Compound  System  Theory  Ionization energy [eV]
PbBr2  sheet  r²SCAN  7.26
zirconium molybdenum sulfide (ZrMoS4)  ultrathin sheet, +0.5% biaxial strain in its plane  GGA-PBE  6.20